* delafossite AgLuO2: HSE06 high-frequency dielectric constant 4.35, RI 2.09, linear birefringence 0.056, reflectance in the transparent region below the gap 0.124, electronic dipole polarizability 7.86 Å³ per formula unit
* Zn2La2O5 (Pnma, #62): HSE06 high-frequency dielectric constant 4.12, RI 2.03, linear birefringence 0.026, reflectance in the transparent region below the gap 0.115, electronic dipole polarizability 15.2 Å³ per formula unit
* YLaF6 (P4_2/m, #84): HSE06 high-frequency dielectric constant 2.36, RI 1.54, linear birefringence 0.005, reflectance in the transparent region below the gap 0.045, electronic dipole polarizability 8.68 Å³ per formula unit
* GeNb2O6 (Cc, #9): HSE06 high-frequency dielectric constant 5.39, RI 2.32, linear birefringence 0.167, reflectance in the transparent region below the gap 0.158, electronic dipole polarizability 16.2 Å³ per formula unit
* NaNd(SO4)2 (P-1): HSE06 high-frequency dielectric constant 2.62, RI 1.62, linear birefringence 0.051, reflectance in the transparent region below the gap 0.056, electronic dipole polarizability 12.8 Å³ per formula unit
* AuYS2 (P6_3/mmc, #194): r2SCAN and r2SCAN+rVV10 (remark: has imaginary modes) high-frequency dielectric constant 5.69, ε_ionic 3.95, RI 2.38, linear birefringence 0.433, reflectance in the transparent region below the gap 0.167, electronic dipole polarizability 15.3 Å³ per formula unit
* Cu6TaVTe8 (P-4m2): r2SCAN and r2SCAN+rVV10 high-frequency dielectric constant 9.77, ε_ionic 0.52, RI 3.13, linear birefringence 0.000, reflectance in the transparent region below the gap 0.265, electronic dipole polarizability 72.0 Å³ per formula unit
* SnInAgSe4 (I-4, #82): r2SCAN and r2SCAN+rVV10 high-frequency dielectric constant 7.87, ε_ionic 3.06, RI 2.80, linear birefringence 0.017, reflectance in the transparent region below the gap 0.225, electronic dipole polarizability 32.3 Å³ per formula unit